Mg3TiPt4 [P4/mmm]; r2SCAN meta-GGA; interband part of Im ε(ω) at a photon energy of 0.5 eV: 58; interband part of Im ε(ω) at a photon energy of 0.75 eV: 52; interband part of Im ε(ω) at a photon energy of 1 eV: 51; interband part of Im ε(ω) at a photon energy of 1.25 eV: 37; interband part of Im ε(ω) at a photon energy of 1.5 eV: 24; interband part of Im ε(ω) at a photon energy of 2 eV: 16
Ca₃PdPt₆B₂ [No. 166]; r2SCAN meta-GGA; shear modulus: 66.2 GPa; Young's modulus: 173 GPa; negative ratio of transverse to axial strain: 0.30; density: 11.9 g/cm^3; hydrostatic bulk modulus: 147 GPa; universal anisotropy index A^U: 0.58
SrZn₂N₂ [No. 12]; r2SCAN meta-GGA; volume per atom: 14 A^3/atom
CuAuBi [No. 164]; r²SCAN+rVV10; mean atoms-in-molecules (AIM) charge on Cu: 0.20 e; mean atoms-in-molecules (AIM) charge on Au: -0.59 e; mean atoms-in-molecules (AIM) charge on Bi: 0.40 e
Y2Pa2Se7 [Imm2]; r2SCAN meta-GGA; mean atoms-in-molecules (AIM) charge on Y: 1.94 e; mean atoms-in-molecules (AIM) charge on Pa: 2.10 e; mean atoms-in-molecules (AIM) charge on Se: -1.15 e
BaRhZn2Ge [P4/mmm]; r2SCAN meta-GGA; minimum Rh–Ge interatomic distance: 2.37 Å; minimum Rh–Zn interatomic distance: 2.44 Å; minimum Ba–Zn interatomic distance: 3.40 Å
PdIn10S10 [Pbam]; r²SCAN+SOC; valence-band spin splitting: 0.00 meV; k-linear spin-splitting coefficient of the valence band: 0.00 eV Å; spin-splitting energy ΔE (CB): 0.00 meV; conduction-band spin-splitting constant α: 0.00 eV Å
ScZr₃Mo₈ [No. 160]; r2SCAN meta-GGA (remark: metallic, and in good metals electrons carry most of the heat); B/G: 3.05; P-wave velocity VP: 5.75 km/s; shear wave velocity: 2.75 km/s; Debye velocity: 3.09 km/s; θD: 350 K; minimum phonon thermal conductivity: 0.90 W/mK
Ba₄SnGe [No. 15]; r2SCAN meta-GGA; average Bader volume of Ba: 39.1 Å3; average Bader volume of Sn: 69.8 Å3; average Bader volume of Ge: 44.0 Å3
C₁₁H₁₆O₅ [No. 2]; r²SCAN+rVV10; electron effective mass along a direction 19° from [01−1]: 3.6 m_e; electron effective mass along a direction 20° from [111]: 5.1 m_e; effective mass of electrons at an angle of 5° to the crystallographic a axis: 13 m_e
Zn₃Fe₂(SeO₃)₆ [No. 14]; r²SCAN+U; theoretical smallest direct band-gap energy Eg,dir: 2.64 eV
Mg₂SiTe₄ [No. 121]; r²SCAN+rVV10 shifted to the HSE06 gap; refractive index extrapolated to infinite wavelength: 2.46; electronic part of the relative permittivity (εel): 6.07; n(589 nm): 2.67; Δn (long-wavelength limit): 0.073; refractive-index anisotropy at 589 nm: 0.069; direct absorption edge (α = 1 μm⁻¹): 2.84 eV